Formula & Space group & Case & Theory & Remark & Result \\
\hline
(110)-oriented TiTaSi$_{4}$ surface & F222 & film thickness 4.1 Å & PBEsol & - & surface energy 2.19 J/m² \\
LiSbTe2 & P-421m & Se substituting for Te, 1 in 16 & SCAN & doubtful: it includes the strain energy of another functional's geometry & substitution energy -0.34 eV \\